First-principles data

Ir$_5$W$_4$Ta in #123, (110) surface plane, 3.9 Å slab by HSE06 (remark: doubtful: it includes the strain energy of another functional's geometry) => specific surface energy 3.43 J m-2
InMgCa$_3$ in #63, (001) surface plane, 5.4 Å slab by HSE06 => calculated E$_g$ 0.00 eV